{"formula": "AlBMg₂O₅", "sg": "Pbam", "xc": "r²SCAN", "modulus of elasticity in shear [GPa]": 102, "elastic modulus [GPa]": 259}